First-principles data

At the r²SCAN level, the Cu_In defect in bixbyite indium(III) oxide (Ia-3, #206) (In site symmetry S6, defect charge 0, unpaired e⁻: 2) shows a Cu displacement from the ideal lattice site of 0.00 angstrom.